DFT (PBEsol) run on hexagonal C3Hf4Sb (space group P63/mmc), neutral H at an interstitial site, 48-atom supercell (remark: doubtful) finished: density of states within about 0.4 eV of the Fermi level = 0.322 states/eV per atom
hybrid DFT (HSE06) run on wurtzite-stannite Cu2MgS4Si, W-for-Mg substitution, 1/4 substitution finished: lattice constant a = 7.490 Å, lattice constant b = 6.525 Å, lattice constant c = 6.158 Å, mean distance from the doped site to its 4 nearest neighbours = 2.379 Å, change in volume per atom = -0.867 %